Q: What does GGA-PBEsol give for ordered CsSr0.5Ca0.5Cl3 in Fm-3m (remark: doubtful)?
A: The hole effective mass (harmonic mean over directions) is 1.846 m₀.

Q: What does HSE give for Pb3SnTe4 in C2/m (remark: doubtful)?
A: The hole effective mass (harmonic mean over directions) is 0.108 m₀.

Task: estimate the mBJ result for Ga2Si2O7 in C2/m (remark: doubtful).
Answer: hole effective mass (harmonic mean over directions) 2.019 m₀

Task: estimate the optB88-vdW result for GeSi4C4Sn in I-4 (remark: doubtful).
Answer: hole effective mass (harmonic mean over directions) 0.671 m₀

Task: estimate the GGA-PBEsol result for CdLiCsS2 in P3m1.
Answer: hole effective mass (harmonic mean over directions) 0.679 m₀, isotropic shear modulus μ (Hill approximation) 19.46 GPa, Young's modulus (Voigt–Reuss–Hill average) 49.34 GPa, stiffness matrix element C11 59.61 GPa and stiffness matrix element C12 23.13 GPa

Task: estimate the r²SCAN result for ScBa2AsS2O4 in I4/mmm.
Answer: hole effective mass (harmonic mean over directions) 0.680 m₀

Task: estimate the r²SCAN result for ZnGaSbTe in R3m.
Answer: hole effective mass (harmonic mean over directions) 0.131 m₀

Task: estimate the GGA-PBEsol result for LaSi2TaO8 in I-4m2 (remark: doubtful).
Answer: hole effective mass (harmonic mean over directions) 1.225 m₀

Task: estimate the r²SCAN result for Sr3SeTe2 in P-3m1.
Answer: hole effective mass (harmonic mean over directions) 0.425 m₀

Q: What does r²SCAN+D3(BJ) give for KH2I in P21/m?
A: The hole effective mass (harmonic mean over directions) is 1.433 m₀.

Q: What does SCAN+rVV10 give for Al3As3Si3SeS2 in P31m?
A: The hole effective mass (harmonic mean over directions) is 0.437 m₀ and the energy of mixing ΔE_mix (reference states: AlAsSiS and AlAsSiSe, both in space group P3m1) is -1.860 meV atom⁻¹.

Task: estimate the r²SCAN result for Rb2AgSb in Cmcm (remark: doubtful).
Answer: hole effective mass (harmonic mean over directions) 2.315 m₀

Task: estimate the MN12-L result for Ba2Ag2SeTeCl2 in P4mm.
Answer: hole effective mass (harmonic mean over directions) 0.630 m₀

Task: estimate the GGA-PBEsol result for AgNa2I3 in Immm (remark: doubtful).
Answer: hole effective mass (harmonic mean over directions) 1.147 m₀

Task: estimate the MS2 result for chromium diphosphide (CrP2) in P-6m2 (remark: doubtful: the gap is so narrow that the bands may be inverted).
Answer: hole effective mass (harmonic mean over directions) 0.574 m₀

Task: estimate the r²SCAN result for ordered Sn0.2Ge0.8S0.4Te0.6 in Cm (remark: doubtful).
Answer: hole effective mass (harmonic mean over directions) 0.330 m₀

Task: estimate the MS0 result for InAlCdSeTe3 in P1.
Answer: hole effective mass (harmonic mean over directions) 0.336 m₀ and energy of mixing ΔE_mix (reference states: CdAl2SeTe3 and CdIn2SeTe3, both in space group P1) -0.525 meV atom⁻¹

Q: What does rSCAN give for ordered Sc0.5Al0.5N in P3m1 (remark: doubtful)?
A: The hole effective mass (harmonic mean over directions) is 4.213 m₀.

Q: What does WC give for MgSrBa2S4 in Cmmm (remark: doubtful)?
A: The hole effective mass (harmonic mean over directions) is 0.637 m₀.

Task: estimate the r²SCAN result for Li6AsO5I in F-43m (remark: doubtful).
Answer: hole effective mass (harmonic mean over directions) 3.005 m₀

Task: estimate the r²SCAN result for In3Tl2P3S3 in Pm.
Answer: hole effective mass (harmonic mean over directions) 0.973 m₀, maximum zone-centre vibrational frequency of the computational cell 352.5 cm⁻¹ and energy of mixing ΔE_mix (reference states: In5P3S3 and Tl5P3S3, both in space group Pmm2) 6.668 meV atom⁻¹

Q: What does AK13 give for Na3H2F in Immm (remark: doubtful)?
A: The hole effective mass (harmonic mean over directions) is 3.807 m₀.

Q: What does PBEsol+D3(BJ) give for ordered Cd0.5Hg0.25Zn0.25Se0.5S0.5 in Pmm2?
A: The hole effective mass (harmonic mean over directions) is 0.183 m₀ and the energy of mixing ΔE_mix (reference states: Cd2HgZnSe4 and Cd2HgZnS4, both in space group Pmm2) is 7.673 meV atom⁻¹.

Task: estimate the r²SCAN+D3(BJ) result for RuRb2O2Cl4 in I4/mmm.
Answer: hole effective mass (harmonic mean over directions) 2.886 m₀